Calculations on tetragonal La3Au2In (No. 123) with DFT-r2SCAN yield a resistivity times mean free path along worst axis of 17.3 ×10⁻¹⁶ Ω m². With DFT-r2SCAN, we obtain for rhombohedral TiTaAuC (No. 160) a resistivity times mean free path along worst axis of 65.5 ×10⁻¹⁶ Ω m². With DFT-r2SCAN, we obtain for tetragonal Mg3Pt4Al (No. 123) a resistivity times mean free path along worst axis of 14.8 ×10⁻¹⁶ Ω m². Calculations on orthorhombic Mn5Fe5Si6 (No. 38) with DFT-r2SCAN yield a resistivity times mean free path along worst axis of 27.0 ×10⁻¹⁶ Ω m² and a spin polarisation of current of 74 %. Calculations on orthorhombic Y2Co3Ga4 (No. 69) with DFT-r2SCAN yield a resistivity times mean free path along worst axis of 19.1 ×10⁻¹⁶ Ω m² and a spin polarisation of current of 29 %. Calculations on orthorhombic ZrAu4Al2 (No. 62) with DFT-r2SCAN yield a resistivity times mean free path along worst axis of 34.1 ×10⁻¹⁶ Ω m². Calculations on tetragonal FeCuAl2 (No. 123) with DFT-r2SCAN yield a resistivity times mean free path along worst axis of 36.9 ×10⁻¹⁶ Ω m². Calculations on orthorhombic ZrFe2BC (No. 63) with DFT-r2SCAN yield a resistivity times mean free path along worst axis of 36.3 ×10⁻¹⁶ Ω m². With r2SCAN+rVV10, we obtain for monoclinic Sr3Rh2Bi4 (No. 12) a resistivity times mean free path along worst axis of 109 ×10⁻¹⁶ Ω m². With DFT-r2SCAN, we obtain for tetragonal SmCu2Si2 (No. 139) a resistivity times mean free path along worst axis of 16.5 ×10⁻¹⁶ Ω m². Calculations on monoclinic Y6MgAl3 (No. 11) with DFT-r2SCAN yield a resistivity times mean free path along worst axis of 57.5 ×10⁻¹⁶ Ω m². Calculations on tetragonal Mg4Pd15Sb (No. 123) with DFT-r2SCAN yield a resistivity times mean free path along worst axis of 17.6 ×10⁻¹⁶ Ω m².